Simulation summary

At the GGA-PBEsol level, the Ru$_{\mathrm{Ti}}$ defect in tetragonal PbTiO$_{3}$ (space group P4mm) (1-in-8 replacement) shows a net μ$_{spin}$ per cell of 2 μ_B and a maximum spin magnetic moment on a single atom of 1.016 μ_B. At the GGA-PBEsol level, the N$_{\mathrm{O}}$ defect (next to 1 Al and 1 Mo) in Sr$_{3}$Al$_{2}$MoO$_{9}$ (space group P-3m1) (N doping level: 3.7%) (remark: doubtful: the moment doesn't fit the electron count, so bands are partly filled on this k-mesh) shows a net μ$_{spin}$ per cell of 0.855 μ_B and a maximum spin magnetic moment on a single atom of 0.080 μ_B. According to rVV10, CaMn2I6 (space group C2/m) has a net μ$_{spin}$ per cell of 30 μ_B and a maximum spin magnetic moment on a single atom of 4.533 μ_B. At the AM05 level, the Sr$_{\mathrm{Y}}$ defect in M'-YTaO$_{4}$ (space group P2/c) (1-in-4 replacement) (remark: doubtful: the moment doesn't fit the electron count, so bands are partly filled on this k-mesh) shows a net μ$_{spin}$ per cell of 0.669 μ_B and a maximum spin magnetic moment on a single atom of 0.066 μ_B. At the SCAN level, the Ga$_{\mathrm{Si}}$ defect in Mg$_{2}$SiO$_{4}$ (space group Cmc2$_{1}$) (1-in-6 replacement) shows a net μ$_{spin}$ per cell of 0.990 μ_B and a maximum spin magnetic moment on a single atom of 0.143 μ_B. According to GGA-PBEsol, Br substituting for O (next to 2 Li and 1 Ta) in LiTaO3 (space group Cmcm) (1 in 18) has a net μ$_{spin}$ per cell of 1 μ_B and a maximum spin magnetic moment on a single atom of 0.302 μ_B. At the GGA-PBEsol level, a neutral As interstitial in In3AlAs4 (space group R3m) (48-atom cell) (remark: doubtful: it relaxed to a cell whose proportions differ from the given one's by over 8%) shows a net μ$_{spin}$ per cell of 0.363 μ_B and a maximum spin magnetic moment on a single atom of 0.049 μ_B. According to HSE, the P$_{\mathrm{Ti}}$ defect in anatase TiO$_{2}$ (1-in-10 replacement) (remark: doubtful) has a net μ$_{spin}$ per cell of 0.500 μ_B and a maximum spin magnetic moment on a single atom of 0.102 μ_B. At the GGA-PBEsol level, the neutral v$_{\mathrm{Rb}}$ defect (11-fold site) in Rb$_{2}$CoI$_{4}$ (space group P2$_{1}$/m) (supercell size: 28 atoms) shows a net μ$_{spin}$ per cell of 13 μ_B and a maximum spin magnetic moment on a single atom of 2.330 μ_B. At the r²SCAN level, the Sn$_{\mathrm{Nb}}$ defect in wolframite-type ScNbO$_{4}$ (1-in-8 replacement) shows a net μ$_{spin}$ per cell of 1 μ_B and a maximum spin magnetic moment on a single atom of 0.267 μ_B. According to r²SCAN+rVV10, the S$_{\mathrm{F}}$ defect (next to 2 Ni and 1 Zn) in SrNi$_{2}$ZnF$_{8}$ (space group Cmmm) (1-in-32 replacement) has a net μ$_{spin}$ per cell of 17 μ_B and a maximum spin magnetic moment on a single atom of 1.761 μ_B. According to r²SCAN, the Si$_{\mathrm{As}}$ defect in H$_{2}$InAsO$_{5}$ (space group P-1) (1-in-4 replacement) has a net μ$_{spin}$ per cell of 1 μ_B and a maximum spin magnetic moment on a single atom of 0.568 μ_B. At the r²SCAN+rVV10+SOC level, Ru substituting for W in 2H-WTe2 (space group P63/mmc) (25% Ru) (remark: doubtful: the moment doesn't fit the electron count, so bands are partly filled on this k-mesh) shows a net μ$_{spin}$ per cell of 0.955 μ_B, a maximum spin magnetic moment on a single atom of 0.646 μ_B and a largest single-atom μ$_{orb}$ (magnitude) of 0.022 μ_B. According to r²SCAN+rVV10, the neutral v$_{\mathrm{B}}$ defect (next to 2 N) in B$_{4}$N$_{3}$P (space group Amm2) (supercell size: 64 atoms) (remark: doubtful) has a net μ$_{spin}$ per cell of 0.333 μ_B and a maximum spin magnetic moment on a single atom of 0.021 μ_B. According to MS-B86bl, zinc at the boron position (site 1 of 2) in SnB4O7 (tin(II) tetraborate) (space group Pmn21) (1/16 substitution) has a net μ$_{spin}$ per cell of 0.998 μ_B and a maximum spin magnetic moment on a single atom of 0.421 μ_B. At the GGA-PBEsol level, the Ti$_{\mathrm{V}}$ defect in Ca$_{2}$VO$_{3}$ (space group C2/m) (1-in-8 replacement) shows a net μ$_{spin}$ per cell of 1 μ_B and a maximum spin magnetic moment on a single atom of 2.072 μ_B.